DFT results

According to PBE, 4H-SiC (P63mc) (at 4 GPa) has a calculated energy gap of 2.2 eV. Experimentally, SiC (4H, P63mc) at ambient pressure has a band gap of 3.2 eV (300 K).
According to rev-vdW-DF2, monoclinic Pt$_{2}$Pd$_{2}$GeSi$_{3}$ (Pm) ((001) plane strained biaxially by -1.6%) has an average DOS within approximately ±0.2 eV of the Fermi level of 0.291 states/eV per atom.
According to MACE-MPA-0 (machine-learned potential), Au4GaAl7 (R3m) has a C44 of 36.87 GPa.
At the LDA level, orthorhombic TiWSi$_{4}$ (F222) shows an a-axis lattice constant of 4.629 Å, a lattice parameter b of 8.158 Å, a cell length c of 8.491 Å, a ρ$_{calc}$ of 7.126 g cm⁻³ and a nearest-neighbor distance averaged over all atoms of 2.493 Å.